Computed values

r2SCAN+rVV10 gives one triplet O2 molecule in porous organosilicate glass (SiCOH) with two methyl groups to three Si (modelled as Si27C18O45H54) (at one cell's bottleneck, centred 2.62 Å from the nearest atom of the undisturbed glass, closest contact O to H 2.75 Å, at the transition state) (remark: the glass is a bond-switching model; the search can miss sites where the gas takes an electron or reacts; a lower path may be missing; the top is approximate, as no saddle converged) a harmonic wavenumber of the guest with the glass held still (highest mode) of 1630 cm-1, a harmonic wavenumber of the guest with the glass held still (2nd highest mode) of 60 cm-1, a harmonic wavenumber of the guest with the glass held still (3rd highest mode) of 60 cm-1 and a harmonic wavenumber of the guest with the glass held still (4th highest mode) of 50 cm-1. r2SCAN+rVV10 gives one Ar atom in amorphous sp²-bonded BN (at one cell's bottleneck, in a ring of 6 B and 6 N atoms, centred 1.79 Å from the nearest atom of the undisturbed glass, closest contact Ar to B 2.42 Å, at the transition state) (remark: the glass is a bond-switching model) a harmonic wavenumber of the guest with the glass held still (highest mode) of 390 cm-1 and a harmonic wavenumber of the guest with the glass held still (2nd highest mode) of 290 cm-1. r2SCAN+rVV10 gives one Ne atom in normal-density SiO2 continuous random network generated by bond switching (at the saddle point of the hop through one cell's limiting aperture, a ring window of 7 Si and 7 O atoms, centered 2.41 Å from the closest atom of the undeformed glass, nearest contact Ne–O 2.49 Å) (remark: the glass is a bond-switching model) a harmonic wavenumber of the guest with the glass held still (highest mode) of 210 cm-1 and a harmonic wavenumber of the guest with the glass held still (2nd highest mode) of 170 cm-1. r2SCAN+rVV10 gives one Xe atom in Si28B6P4O75 model of BPSG with three B and two P for every 14 Si (transition state with closest guest–host pair Xe···O at 2.83 Å, in one cell's bottleneck centred 1.57 Å from the nearest atom of the glass without the guest) (remark: the glass is a bond-switching model; a lower path may be missing) a harmonic wavenumber of the guest with the glass held still (highest mode) of 150 cm-1 and a harmonic wavenumber of the guest with the glass held still (2nd highest mode) of 90 cm-1. r2SCAN+rVV10 gives one HCl molecule in PSG with a cation fraction P/(P + Si) of 1/9 (model Si32P4O74) (saddle point at the diffusion bottleneck in one simulation cell, ring of 9 Si + 1 P + 10 O, center 2.23 Å from the nearest unperturbed host atom, closest contact d(H–O) = 2.14 Å) (remark: the glass is a bond-switching model; for the intact gas, which may also react with the glass) a harmonic wavenumber of the guest with the glass held still (highest mode) of 2870 cm-1, a harmonic wavenumber of the guest with the glass held still (2nd highest mode) of 580 cm-1, a harmonic wavenumber of the guest with the glass held still (3rd highest mode) of 380 cm-1, a harmonic wavenumber of the guest with the glass held still (4th highest mode) of 250 cm-1 and a harmonic wavenumber of the guest with the glass held still (5th highest mode) of 180 cm-1. r2SCAN+rVV10 gives one Ar atom in Si22C22O33H66 model of organosilicate glass (SiCOH) with a methyl-to-silicon ratio of 1 (energetically preferred site in one glass model, centered 2.24 Å from the nearest atom of the unperturbed network, closest approach Ar–H at 2.85 Å, guest at rest) (remark: the glass is a bond-switching model) a harmonic wavenumber of the guest with the glass held still (highest mode) of 70 cm-1 and a harmonic wavenumber of the guest with the glass held still (2nd highest mode) of 60 cm-1. r2SCAN+rVV10 gives one Ar atom in a-Ta2O5 (at the saddle point of the hop through one cell's limiting aperture, a ring window of 5 Ta and 5 O atoms, centered 1.9 Å from the closest atom of the undeformed glass, nearest contact Ar–O 2.65 Å) (remark: a learned potential made the glass) a harmonic wavenumber of the guest with the glass held still (highest mode) of 240 cm-1 and a harmonic wavenumber of the guest with the glass held still (2nd highest mode) of 230 cm-1. r2SCAN+rVV10 gives one NH3 molecule in SiOCN glass (H atomic fraction 11%, model stoichiometry Si40O40N18C10H14) (energetically preferred site in one glass model, centered 2.33 Å from the nearest atom of the unperturbed network, closest approach N–Si at 2.01 Å, guest at rest) (remark: the glass is a bond-switching model) a harmonic wavenumber of the guest with the glass held still (highest mode) of 3530 cm-1, a harmonic wavenumber of the guest with the glass held still (2nd highest mode) of 3490 cm-1, a harmonic wavenumber of the guest with the glass held still (3rd highest mode) of 3400 cm-1, a harmonic wavenumber of the guest with the glass held still (4th highest mode) of 1620 cm-1, a harmonic wavenumber of the guest with the glass held still (5th highest mode) of 1620 cm-1 and a harmonic wavenumber of the guest with the glass held still (6th highest mode) of 1320 cm-1. r2SCAN+rVV10 predicts that one HCl molecule in a-SiCN:H (39 at.% H, Si36N22C28H54) (static, min.-energy site, 1 cell, d(center–nearest atom) = 2.69 Å in pristine glass, min. contact d(H···H) = 1.48 Å) (remark: the glass is a bond-switching model; for the intact gas, which may also react with the glass) has a harmonic wavenumber of the guest with the glass held still (highest mode) of 2450 cm-1, a harmonic wavenumber of the guest with the glass held still (2nd highest mode) of 490 cm-1, a harmonic wavenumber of the guest with the glass held still (3rd highest mode) of 420 cm-1, a harmonic wavenumber of the guest with the glass held still (4th highest mode) of 100 cm-1, a harmonic wavenumber of the guest with the glass held still (5th highest mode) of 50 cm-1 and a harmonic wavenumber of the guest with the glass held still (6th highest mode) of 30 cm-1. r2SCAN+rVV10 gives one He atom in amorphous SiC:H with a hydrogen content of 42 at.% (simulation cell Si40C44H60) (in the transition state at the diffusion bottleneck of one model cell, within a ring of 12 silicon and 12 carbon atoms, centred 1.6 Å from the nearest atom of the undistorted glass, with a closest contact of 1.82 Å between He and H) (remark: the glass is a bond-switching model) a harmonic wavenumber of the guest with the glass held still (highest mode) of 580 cm-1 and a harmonic wavenumber of the guest with the glass held still (2nd highest mode) of 350 cm-1. r2SCAN+rVV10 gives one CH4 molecule in amorphous hydrogenated silicon nitride (SiN:H) with 20 atomic percent hydrogen (simulation cell Si44N62H26) (at one cell's bottleneck, in a ring of 9 Si and 9 N atoms, centred 1.23 Å from the nearest atom of the undisturbed glass, closest contact H to H 1.59 Å, at the transition state) (remark: the glass is a bond-switching model) a harmonic wavenumber of the guest with the glass held still (7th highest mode) of 1390 cm-1, a harmonic wavenumber of the guest with the glass held still (8th highest mode) of 1310 cm-1, a harmonic wavenumber of the guest with the glass held still (9th highest mode) of 1280 cm-1, a harmonic wavenumber of the guest with the glass held still (10th highest mode) of 670 cm-1, a harmonic wavenumber of the guest with the glass held still (11th highest mode) of 560 cm-1 and a harmonic wavenumber of the guest with the glass held still (12th highest mode) of 510 cm-1. r2SCAN+rVV10 predicts that one Xe atom in hydrogen-free a-SiOC containing 9 at.% carbon (Si42C10O64 cell) (energetically preferred site in one glass model, centered 3.46 Å from the nearest atom of the unperturbed network, closest approach Xe–O at 3.49 Å, guest at rest) (remark: the glass is a bond-switching model) has a harmonic wavenumber of the guest with the glass held still (highest mode) of 50 cm-1, a harmonic wavenumber of the guest with the glass held still (2nd highest mode) of 40 cm-1 and a harmonic wavenumber of the guest with the glass held still (3rd highest mode) of 30 cm-1. r2SCAN+rVV10 predicts that one Kr atom in a-SiCN:H (21 at.% H, Si46N32C26H28) (TS, one cell's bottleneck, 6 Si/3 C/3 N ring, center 1.18 Å from nearest pristine-glass atom, min. contact 2.02 Å (Kr–H)) (remark: the glass is a bond-switching model) has a harmonic wavenumber of the guest with the glass held still (highest mode) of 230 cm-1 and a harmonic wavenumber of the guest with the glass held still (2nd highest mode) of 200 cm-1. r2SCAN+rVV10 gives one Ne atom in hydrogenated amorphous carbon (a-C:H) with 36% H (modelled as C96H54) (at one cell's bottleneck, in a ring of 26 C atoms, centred 1.43 Å from the nearest atom of the undisturbed glass, closest contact Ne to H 1.92 Å, at the transition state) (remark: the glass is a bond-switching model) a harmonic wavenumber of the guest with the glass held still (highest mode) of 360 cm-1 and a harmonic wavenumber of the guest with the glass held still (2nd highest mode) of 220 cm-1.